{"formula": "ScAsO4", "sg": "I41/a", "xc": "MACE-MPA-0 (machine-learned potential)", "C44 [GPa]": 37.67, "highest zone-center phonon frequency of the computed cell [cm-1]": 754.7, "ν (Hill average)": 0.334, "longitudinal wave speed cL in a polycrystal [km/s]": 7.010, "speed of sound (shear waves, polycrystal) [km/s]": 3.502, "Debye temperature ΘD from the average sound velocity [K]": 529.0}